Simulation summary

the aqueous conversion of [CaCl(H2O)6]⁺ (pentagonal bipyramidal, singlet) to [CaCl(H2O)5]⁺ (octahedral, singlet), balanced by liquid water by PBE0-D3(BJ)/SMD//B3LYP-D4 with no outer waters (remark: not checked against measurements) => ΔG° at 25 °C -7.9 kJ/mol